Computed values

[DFT (r2SCAN)] Cu2B2S3Se in C2, +1% biaxial strain in the (001) plane: calculated VBM–CBM gap = 1.8 eV
[B1WC] ScAl4P5 in #82, in the unit cell of ScAl4As5: calculated VBM–CBM gap = 2.7 eV
[HSEsol] Pd2CuSn4 in R-3m: calculated VBM–CBM gap = 0.0 eV
[M08-SO] LaCN2F in #63: calculated VBM–CBM gap = 6.5 eV
[PBEsol+DMFT] B2 cobalt aluminide: calculated VBM–CBM gap = 0.0 eV [lab value: band gap 0 eV (metallic, no gap)]
[rev-vdW-DF2] BaMg3O4 in Cmmm: calculated VBM–CBM gap = 2.2 eV
[hybrid DFT (HSE06)] Ba4SnSiS8 in #6: calculated VBM–CBM gap = 3.5 eV
[DD-RSH-CAM] HgZnS2 in Pna21: calculated VBM–CBM gap = 2.2 eV
[B1WC] NaLiAgSb in #216: calculated VBM–CBM gap = 0.8 eV
[TASK] LuLiSTe in #166: calculated VBM–CBM gap = 3.3 eV
[M06-HF] antiferroelectric potassium cyanide: calculated VBM–CBM gap = 13.4 eV
[GW (G₀W₀@r²SCAN)] Rb2NaIrO6 in #225: calculated VBM–CBM gap = 1.7 eV